crystal, space group, method, calculated direct band gap [eV], bandgap calculated with spin–orbit coupling (SOC) [eV]
triclinic BaO14P4Sc2, "P-1, triclinic", HSE06 hybrid DFT, 7.19, 7.14